First-principles data

Q: What does LAK on r²SCAN geometries give for an In atom (neighbours O at 2.12, 2.17, 2.19 and 2.52 Å; nearest metal Zn at 3.09 Å; 2.81 Å from the defect) with the most spin in its sphere at an O vacancy holding one H (charge 0; as H on metal; the missing O was bonded to 1 In, 1 Ga and 2 Zn; nearest metals Ga at 1.9 Å, Zn at 2.0 Å, Zn at 2.3 Å, In at 2.8 Å and Ga at 3.6 Å) in amorphous In-Ga-Zn oxide (In:Ga:Zn = 1:3:6) (remark: a learned potential made the glass; it may ionize in a larger cell; this form is never the stable one in HSE06)?
A: The spin-up minus spin-down s-electron count in the atomic PAW sphere is 0.198 electrons, the on-site p spin magnetisation within the PAW radius is 0.069 electrons and the net spin of d character in the atom's projector augmented-wave sphere is -0.007 electrons.

Task: estimate the HSE06 on r²SCAN geometries result for an O atom (neighbours Ga at 1.89 Å (which has 3 O), Zn at 1.99 Å (4 O), Zn at 2.04 Å (4 O), In at 2.25 Å (5 O); 2.82 Å from the defect) at an O vacancy holding one H (charge 0; as H on metal; the missing O was bonded to 1 In, 1 Ga and 2 Zn; nearest metals Ga at 2.0 Å, Zn at 2.2 Å, In at 2.3 Å, Zn at 2.4 Å and In at 3.5 Å) in InGaZnO4 in the amorphous phase (remark: a learned potential made the glass; it may ionize in a larger cell; this form is never the stable one in HSE06).
Answer: spin-up minus spin-down s-electron count in the atomic PAW sphere 0.016 electrons and on-site p spin magnetisation within the PAW radius 0.055 electrons